Relaxed structures from a DFT study of the etch step HCl(g) → Cl (on 3 Pd) + H (on 3 Pd) (HCl breaking its H-Cl bond) on bare Pd(111)

They can include metastable forms and reference structures, such as a clean host or a free molecule. Learned potentials proposed many of the starting structures, and made any amorphous part.

A slab (ClHPd64, net moment 24.8 μB), relaxed in r2SCAN+rVV10 with the first 32 atoms held:
66
Lattice="11.0037 0 0 -5.5019 9.5295 0 0 0 22.5" pbc="T T F"
Pd 0 1.589 6
Pd 2.751 1.589 6
Pd 5.503 1.589 6
Pd 8.254 1.589 6
Pd -1.375 3.971 6
Pd 1.375 3.971 6
Pd 4.127 3.971 6
Pd 6.878 3.971 6
Pd -2.751 6.354 6
Pd 0 6.354 6
Pd 2.751 6.354 6
Pd 5.503 6.354 6
Pd -4.127 8.736 6
Pd -1.376 8.736 6
Pd 1.375 8.736 6
Pd 4.127 8.736 6
Pd 1.375 0.794 8.246
Pd 4.127 0.794 8.246
Pd 6.878 0.794 8.246
Pd 9.629 0.794 8.246
Pd 0 3.177 8.246
Pd 2.751 3.177 8.246
Pd 5.503 3.177 8.246
Pd 8.254 3.177 8.246
Pd -1.375 5.559 8.246
Pd 1.375 5.559 8.246
Pd 4.127 5.559 8.246
Pd 6.878 5.559 8.246
Pd -2.751 7.942 8.246
Pd 0 7.942 8.246
Pd 2.751 7.942 8.246
Pd 5.503 7.942 8.246
Pd -1.368 2.38 10.471
Pd 1.382 2.379 10.472
Pd 4.132 2.376 10.475
Pd 6.882 2.376 10.473
Pd -2.745 4.761 10.472
Pd 0.006 4.777 10.499
Pd 2.757 4.76 10.472
Pd 5.507 4.76 10.474
Pd -4.121 7.143 10.472
Pd -1.37 7.148 10.482
Pd 1.373 7.139 10.485
Pd 4.13 7.144 10.471
Pd -5.495 9.525 10.473
Pd -2.746 9.524 10.475
Pd 0.003 9.524 10.478
Pd 2.754 9.523 10.472
Pd 0.014 1.574 12.727
Pd 2.766 1.572 12.732
Pd 5.515 1.584 12.731
Pd 8.265 1.579 12.725
Pd -1.371 3.942 12.726
Pd 1.396 3.943 12.727
Pd 4.139 3.958 12.727
Pd 6.885 3.959 12.727
Pd -2.757 6.339 12.719
Pd 2.779 6.343 12.721
Pd 5.513 6.345 12.725
Pd -4.114 8.728 12.729
Pd 1.403 8.74 12.722
Pd 4.144 8.729 12.728
Pd 0.02 6.325 12.782
Pd -1.365 8.735 12.777
H -0.945 7.964 14.302
Cl -0.332 6.918 15.173
